Formula	Space group	Theory	Average κ_L at room temperature [W/(m K)]	κ_lat ⊥ c at room temperature [W/(m K)]	Phonon thermal conductivity along the c-axis at room temperature [W/(m K)]	Mean phonon thermal conductivity κ_ph at room temperature, excluding phonon-isotope scattering [W/(m K)]
Mg2GeO4	#164	DFT (r2SCAN)	7.041	5.306	10.51	7.208